Computed values

OsSi4P4 in P1 | DFT (PBEsol) (remark: without LO-TO splitting) | maximum zone-center phonon frequency (no LO-TO splitting) 520 cm-1
Cu2Ga3 in P-3m1, +1.5% uniaxial deformation along [0001] | r2SCAN meta-GGA (remark: without LO-TO splitting) | maximum zone-center phonon frequency (no LO-TO splitting) 215 cm-1
WTiS2Se2 in P-6m2 | optB88-vdW (remark: without LO-TO splitting) | maximum zone-center phonon frequency (no LO-TO splitting) 401 cm-1
HgPtCl6 in C2/m, +3% uniaxial deformation along [001] | MACE-MPA-0+D3(BJ) (machine-learned potential) (remark: without LO-TO splitting) | maximum zone-center phonon frequency (no LO-TO splitting) 331 cm-1